Crystal, Symmetry, System, Method, Remark, Result
Ta3V3N4, P4mm, -, PET-OMat-S (machine-learned potential), -, C44 39.84 GPa; Poisson's ratio (Hill) 0.354; longitudinal acoustic velocity (polycrystalline average) 6.110 km s⁻¹; polycrystalline transverse sound velocity 2.905 km s⁻¹; θD^el 435.6 K
AgZn2Ga intermetallic, "R3m, #160", -, hybrid DFT (HSE06), without LO-TO splitting, top zone-centre optical mode 203 1/cm
TiRuCoGa intermetallic, "F-43m, #216", P = 4 GPa, SevenNet-0 (machine-learned potential), -, volume 13 Å³/atom
LuHfNbO6 (lutetium hafnium niobium oxide), "P-31c, #163", -, DFT (r2SCAN), -, volume 13 Å³/atom
Ga2AlPAs2, Imm2, -, DFT-PBEsol, without LO-TO splitting, top zone-centre optical mode 414 1/cm
ordered GaP0.8Sb0.2, "R3m, #160", -, DFT (r2SCAN), -, lattice constant a 3.949 angstrom; cell length c 48.50 angstrom; mass density 4.519 g cm⁻³; mean NN distance 2.381 angstrom; shortest center-to-vertex distance in the P coordination polyhedron 2.342 angstrom; longest P–X distance (X = first-shell neighbor) 2.401 angstrom
Pt5PdGe2Si, Amm2, -, DFT-PBEsol, without LO-TO splitting, top zone-centre optical mode 345 1/cm
boron monosulfide (BS), "Fm-3m, #225", -, hybrid DFT (HSE06), doubtful: it includes the strain energy of another functional's geometry, formation energy from the elements 0.9 eV per atom